DFT results

## hafnium oxide HfO2 (space group Pca21), Sr-Ta pair (SrHf–TaHf), charge -2, spin 1/2, about C1 symmetry, nucleus: Ta with 7 O at 1.90 to 2.30 Å, part of the defect and with the most spin
r2SCAN on HSE06 geometries results
remark: transition-metal guests' couplings missed their lab check; the electron may be partly the host's own; the orbital term is left out, and may be large; the isotropic part lacks core polarization; in a test radical the isotropic part was over 25% off the all-electron value
anisotropic hf constant b(¹⁸¹Ta) (defined by A∥ = a + 2b): -61.4 MHz

## m-ZrO2, N-Ta pair (NO–TaZr), charge +1, spin 1/2, on the O site with 3 Zr at a mean 2.09 Å, about C1 symmetry, nucleus: Ta with 6 O at 1.93 to 2.20 Å and 1 N at 2.03 Å, part of the defect, 2.03 Å from the atom with the most spin
HSE results
remark: transition-metal guests' couplings missed their lab check; this charge is never the stable one; the isotropic part lacks core polarization; in a test radical the isotropic part was over 25% off the all-electron value
anisotropic hf constant b(¹⁸¹Ta) (defined by A∥ = a + 2b): -3.38 MHz